Formula; Symmetry; Method; Result
Zr2PdAu3Al2; P3m1; EAM (force field); "elastic stiffness c44 17.75 GPa; polycrystalline Poisson's ratio ν (Hill average) 0.432; vL (polycrystal) 3.464 km/s; transverse acoustic velocity vT in polycrystalline form 1.198 km/s; Debye temperature from elastic constants 149.9 K"
In4PTe3; Pm-3m; TM; formation energy from the elements -0.14 eV per atom
KCuAl2Se4; I-4; HSE06; atomic volume 25.7 Å^3/atom
CrB-type ZrSi; -; PBEsol; "mean density of states in a window of roughly ±0.2 eV centred on EF 0.279 states/eV per atom; average Fermi velocity 4.997 10⁵ m/s; shear modulus (VRH average) 97.34 GPa; VRH Young's modulus 240.7 GPa; polycrystalline Poisson's ratio ν (Hill average) 0.236; vL (polycrystal) 7.009 km/s"
Ga6PN3Sb2; Cm; PBEsol; atomic volume 18.8 Å^3/atom
In4GaBSb6; C222; PET-OMat-S (machine-learned potential); bulk modulus B 43 GPa
MgTiPtCu; F-43m; HSE12s; "mean density of states in a window of roughly ±0.2 eV centred on EF 0.614 states/eV per atom; average Fermi velocity 4.106 10⁵ m/s"
Sc6Ni2PdZn3; Cmmm; HSE06; atomic volume 17.7 Å^3/atom
CaSn2; Cmcm; LDA; bulk modulus B 47 GPa
YCo2SiAs; I4mm; r2SCAN; calculated band gap Eg 0.00 eV
Ni8SnGe; C2/m; HSE03; atomic volume 12.8 Å^3/atom
L12 ZrRh3; Pm-3m; r2SCAN; "mean density of states in a window of roughly ±0.2 eV centred on EF 0.820 states/eV per atom; average Fermi velocity 4.670 10⁵ m/s; directionally averaged bare plasma frequency 6.163 eV; mean ρ0 × λ over crystal directions 7.294 10⁻¹⁶ Ω m²"